Simulation summary

formula  case  theory  remark  result
(001)-oriented ferroelectric KNbO₃ film (P4mm) sandwiched between short-circuited VN(001) electrodes  17 cation planes thick, ending in NbO2, rock-salt VN strained to fit the film, abrupt single-domain model, at the interface that the polarization points toward  r2SCAN+rVV10  not checked against measurements  O(film)–V(electrode) contacts per unit interface area 12.7 per nm²; shortest contact distance between film O and electrode V atoms 2.05 Å; average O(film)–V(electrode) contact distance 2.05 Å; Nb(film)–N(electrode) contacts per unit interface area 6.3 per nm²; d_min(Nb_film–N_electrode) 2.21 Å; average Nb(film)–N(electrode) contact distance 2.21 Å
(001)-oriented SrVO₃/P4mm-PbZr₀.₅Ti₀.₅O₃/SrVO₃ heterostructure with VO₂-terminated electrodes under short-circuit boundary conditions  17 cation planes thick, ending in PbO, ordered alloy, cubic perovskite SrVO3 strained to fit the film, abrupt single-domain model, at the interface that the polarization points toward  r2SCAN+rVV10  not checked against measurements  O(film)–V(electrode) contacts per unit interface area 6.3 per nm²; shortest contact distance between film O and electrode V atoms 2.01 Å; average O(film)–V(electrode) contact distance 2.07 Å; Pb(film)–O(electrode) contacts per unit interface area 25.2 per nm²; d_min(Pb_film–O_electrode) 2.54 Å; average Pb(film)–O(electrode) contact distance 2.54 Å